Crystal  Case  Method  Remark  Result
non-crystalline In–Ga–Zn oxide with [In]:[Ga]:[Zn] = 2:1:2  O atom (neighbours Zn at 1.94 Å (which has 4 O), Ga at 1.96 Å (5 O), Zn at 2.03 Å (6 O), Zn at 2.07 Å (5 O)), defect-free, quenched sample 3  r2SCAN ΔSCF  not checked against measurements; a learned potential made the glass  O 1s chemical shift in binding energy, referenced to the average of all O sites in the defect-free film -0.17 eV
amorphous Al2O3 on monolayer MoS2  O atom (bonded to 3 Al at 1.76 to 1.84 Å; 1.9 Å into the amorphous Al2O3 from the interface) in a stack  r2SCAN ΔSCF on HSE06+D3(BJ) geometries  atoms' shifts narrowly missed their lab check; one small model of the interface  EB − ⟨EB⟩ for O 1s (average taken inside the amorphous Al2O3) 0.18 eV
amorphous InGaZnO4  O atom (neighbours Ga at 1.82 Å (which has 4 O), Zn at 1.95 Å (4 O), In at 2.12 Å (6 O); 3.06 Å from the defect) at an O vacancy holding one H (charge -1; as H on metal; the missing O was bonded to 1 In and 3 Ga; nearest metals Ga at 2.0 Å, Ga at 2.2 Å, Ga at 2.5 Å, In at 2.5 Å and In at 2.9 Å)  r2SCAN ΔSCF  not checked against measurements; a learned potential made the glass; metals trap two of the electrons, and in HSE06 such forms are almost never as stable as charge +1; without the cell's charged background, about 0.2 eV higher per unit of positive charge  O 1s chemical shift in binding energy, referenced to the average of all O sites in the defect-free film -0.31 eV
amorphous In-Ga-Zn oxide (In:Ga:Zn = 1:1:2)  O atom (neighbours Zn at 1.96 Å (which has 4 O), Zn at 2.07 Å (4 O), In at 2.08 Å (5 O), In at 2.15 Å (5 O); 2.89 Å from the defect) at interstitial H (charge -1; as H on metal; nearest metals Ga at 1.6 Å, Zn at 2.1 Å, Zn at 3.0 Å, In at 3.2 Å and Zn at 3.3 Å)  LAK ΔSCF on r2SCAN geometries  not checked against measurements; a learned potential made the glass; usually not the lowest form at this charge; includes a lasting rearrangement of the glass; without the cell's charged background, about 0.2 eV higher per unit of positive charge  O 1s chemical shift in binding energy, referenced to the average of all O sites in the defect-free film 0.05 eV
amorphous indium zinc oxide with an atomic In:Zn ratio of 1:3  O atom (of a hydroxyl; neighbours Zn at 2.16 Å (which has 4 O), In at 2.25 Å (5 O), Zn at 2.26 Å (5 O); H at 0.974 Å; 0.97 Å from the defect) at interstitial H (charge +1; as a hydroxyl; nearest metals Zn at 2.2 Å, Zn at 2.3 Å, In at 2.7 Å, In at 2.8 Å and Zn at 2.9 Å)  HSE06 ΔSCF on r2SCAN geometries  a learned potential made the glass; without the cell's charged background, about 0.2 eV higher per unit of positive charge  O 1s chemical shift in binding energy, referenced to the average of all O sites in the defect-free film 1.54 eV
Ru(0001)-p(2×2)-O (θ = 1/4, hcp sites)  O atom (bonded to O, and to Ru of the surface) of intact adsorbed O2, coverage 0.99 per nm²  PBEsol ΔSCF on r2SCAN+rVV10 geometries  not checked against measurements; at best metastable, as a reacted form is lower  O 1s CLS relative to O coordinated to 2 H in an isolated H2O molecule, with the pre-adsorption surface work function added -3.98 eV
hydroxylated monoclinic HfO2(-111), with 2.3 terminal OH and 2.3 bridging OH per nm²  O atom (bonded to H and C; donating an H bond to O) of intact adsorbed tBuCOOH, coverage 0.76 per nm²  PBEsol ΔSCF on r2SCAN+rVV10 geometries  not checked against measurements; at best metastable, as a reacted form is lower  core-level O 1s binding-energy shift (relative to O bonded to H and C in gaseous tBuCOOH) -1.82 eV
amorphous Al2O3 on amorphous InGaZnO4  O atom (bonded to 3 Al at 1.80 to 1.91 Å; 1.9 Å from the defect's centre; 5.2 Å into the amorphous Al2O3 from the interface) at an O vacancy with added 2 F (charge 0; 5.6 Å into the amorphous Al2O3 from the interface) in a stack  PBEsol ΔSCF on HSE06 geometries  atoms' shifts narrowly missed their lab check; one small model of the interface  ΔEB(O 1s) relative to the same atom in the defect-free system 0.53 eV; initial-state part of the defect-induced O 1s BE shift (same atom, with vs. without the defect) 0.60 eV; final-state (screening) contribution to the O 1s binding energy shift relative to the same atom in the defect-free structure -0.07 eV
α-cristobalite SiO2(101) with 4.9 single silanols per nm²  O atom (in Cl3HHfLaO2; bonded to Hf and La) of the adsorbed product of the step La-O-H* + HfCl4 → La-O-HfCl3* + HCl (earlier: LaCp3 binds at O-H and loses Cp as CpH, then H2O replaces the grafted group's Cp with OH, releasing CpH (twice)), coverage 0.61 per nm²  PBEsol ΔSCF on r2SCAN+rVV10 geometries  not checked against measurements; the product may have lower forms  ΔEB(O 1s) relative to O bound to 2 H in H2O(g) -4.35 eV
amorphous Al2O3/amorphous InGaZn4O7 heterostructure  O atom (bonded to 2 Al at 1.68 to 1.69 Å with an angle of 131°; 3.0 Å into the amorphous Al2O3 from the interface) in a stack  r2SCAN ΔSCF on HSE06 geometries  atoms' shifts narrowly missed their lab check; one small model of the interface; includes this model's interface dipole  EB − ⟨EB⟩ for O 1s (average taken inside the amorphous InGaZn4O7) -0.75 eV
monoclinic gallium oxide  defect pair of interstitial O and interstitial O (O_i–O_i), charge 0, on the O site with 3 Ga at 1.84 to 1.94 Å, atom: O with 1 O at 1.47 Å and 3 Ga at 1.93 to 2.24 Å, bonded to the defect's own O  HSE06 ΔSCF on r2SCAN geometries  such values missed their lab check  O 1s core-level shift relative to the same site in the perfect crystal 1.92 eV; O 1s core-level shift with respect to the site-averaged pristine bulk value 1.69 eV
non-crystalline In–Ga–Zn oxide with [In]:[Ga]:[Zn] = 1:2:1  O atom (neighbours In at 2.05 Å (which has 6 O), In at 2.10 Å (5 O), In at 2.19 Å (6 O), In at 2.28 Å (5 O)), defect-free, quenched sample 3  HSE06 ΔSCF on r2SCAN geometries  not checked against measurements; a learned potential made the glass  O 1s chemical shift in binding energy, referenced to the average of all O sites in the defect-free film -0.20 eV
amorphous HfO2 on amorphous SiO2  O atom (bonded to 3 Hf at 2.02 to 2.21 Å; 2.0 Å from the defect's centre; 3.5 Å into the amorphous HfO2 from the interface) at an O vacancy (charge 0; 2.7 Å into the amorphous HfO2 from the interface) in a stack  PBEsol ΔSCF on HSE06 geometries  atoms' shifts narrowly missed their lab check; one small model of the interface  ΔEB(O 1s) relative to the same atom in the defect-free system 0.15 eV; initial-state part of the defect-induced O 1s BE shift (same atom, with vs. without the defect) 0.32 eV; final-state (screening) contribution to the O 1s binding energy shift relative to the same atom in the defect-free structure -0.17 eV
metal-insulator-metal stack of monoclinic (010) HfO2 with (001) TiN electrodes and an additional oxygen dose of 3.7 × 10¹⁴ atoms/cm²  O atom (bonded to 1 Nb at 1.94 Å and 2 Hf at 2.05 to 2.24 Å; bonded to the added Nb; 4.3 Å into the monoclinic HfO2(010) from the electrode's outer plane) at Nb on Hf's site (2.9 Å into the monoclinic HfO2(010) from the electrode's outer plane) in a stack  PBEsol ΔSCF on r2SCAN geometries  atoms' shifts narrowly missed their lab check; one small model of the interface; the shift's zero is unsure by a few tenths of an eV  ΔBE(O 1s) vs. the defect-free m-HfO2(010) mean at 3–5.5 Å from the metal -0.28 eV; O 1s ΔBE, initial-state part (ref. mean line 3–5.5 Å from the metal in defect-free m-HfO2(010)) 0.07 eV; final-state term of ΔEB(O 1s) relative to the mean EB at 3–5.5 Å from the metal in defect-free monoclinic HfO2(010) -0.35 eV
structural model 3 of SiO2 on (001)-oriented Si  O atom (bonded to 1 H at 1.05 Å and 2 Si at 1.72 Å; bonded to the added H; 4.2 Å into the amorphous SiO2 from the interface) at interstitial H (charge +1; 4.8 Å into the amorphous SiO2 from the interface) in a stack  HSE06 ΔSCF  atoms' shifts narrowly missed their lab check; one small model of the interface  ΔEB(O 1s) relative to the same atom in the defect-free system 3.17 eV
sapphire (alumina)  defect pair of a C substitutional on Al and a C substitutional on O (C_Al–C_O), charge +3, atom: O with 1 C at 1.38 Å and 2 Al at 1.91 to 2.12 Å, 1.4 Å from the defect  PBEsol ΔSCF on r2SCAN geometries  such values missed their lab check  ΔBE(O 1s) vs. defect-free bulk 2.58 eV